{"formula": "GaN with SiO₂ films on its polar faces", "case": "N atom (bonded to 4 Ga at 1.94 to 2.05 Å; 2.0 Å from the defect's centre; 1.2 Å into the GaN from the interface at the Ga face (0001) of GaN) at a Ga dangling bond (backed by three N) (charge 0; spin moment 1 μB; 0.6 Å into the GaN from the interface at the Ga face (0001) of GaN) in a stack", "xc": "PBEsol ΔSCF on HSE06 geometries", "remark": "atoms' shifts narrowly missed their lab check; one small model of the interface", "initial-state (IS) core-level shift ΔEIS of N 1s, with the mean binding energy inside the defect-free GaN taken as zero [eV]": 0.34, "N 1s CLS, final-state term (zero at the mean line inside defect-free GaN) [eV]": -0.24}
{"formula": "H-terminated Si(110) (one H per top-layer Si atom)", "case": "reaction Si-H* + BuSH → Si-SBu* + H2 (BuSH = butanethiol), 1.25 nm² cell", "xc": "r²SCAN+rVV10", "product-state length of the newly formed S–Si bond [Å]": 2.15}
{"formula": "amorphous ternary oxide containing indium and zinc in a mole ratio of 1 to 1", "case": "O atom (bonded to 2 In and 1 Zn; to 3 In and 1 Zn without the defect; 3.77 Å from the defect) at interstitial H (charge -1; as H on metal; nearest metals Zn at 1.6 Å, Zn at 1.8 Å, In at 2.6 Å, In at 2.8 Å and Zn at 3.2 Å)", "xc": "LAK on r²SCAN geometries", "remark": "such values missed their lab check; a learned potential made the glass; usually not the lowest form at this charge; includes a lasting rearrangement of the glass", "¹⁷O QCC (C_Q) [MHz]": -3.04}
{"formula": "amorphous In-Zn oxide (In:Zn = 1:5)", "case": "O atom (neighbours Zn at 1.96 Å (which has 4 O), Zn at 2.04 Å (4 O), Zn at 2.06 Å (4 O), In at 2.11 Å (4 O); 3.11 Å from the defect) at an O vacancy (charge +1; the missing O was bonded to 2 In and 2 Zn; nearest metals Zn at 2.0 Å, In at 2.3 Å, Zn at 2.5 Å, In at 2.9 Å and Zn at 3.3 Å)", "xc": "LAK on r²SCAN geometries", "remark": "a learned potential made the glass; it may ionize in a larger cell; this form is never the stable one in HSE06", "spin-up minus spin-down s-electron count in the atomic PAW sphere [electrons]": 0.007, "l = 1 projected spin population in the atom's PAW augmentation sphere [electrons]": 0.052}